DFT results

Q: What does ωB97X-D3(BJ) give for the gas-phase oxidative addition Ir(hfac)(CO) + H2O → IrH(hfac)(OH)(CO) (hfac: hexafluoroacetylacetonate)?
A: The Hirshfeld charge of Ir in the first reactant is 0.16 e, the O–H bond length (reacting bond, second reactant) is 0.96 angstrom, the O–H Mayer bond order in the second reactant (reacting bond) is 1.00 and the Hirshfeld (stockholder) charge of oxygen in the second reactant is -0.33 e.

Q: What does ωB97X-D3(BJ) give for the vapor-phase oxidative addition (OA) step Ir(CH₂CHCH₂)(CO)₃ + CH₃CH₂I → Ir(CH₂CHCH₂)(C₂H₅)I(CO)₃?
A: The Hirshfeld charge of Ir in the first reactant is 0.07 e, the C–I bond length (reacting bond, second reactant) is 2.13 angstrom, the C–I Mayer bond order in the second reactant (reacting bond) is 1.03 and the Hirshfeld charge of the reacting C atom in the second reactant is -0.08 e.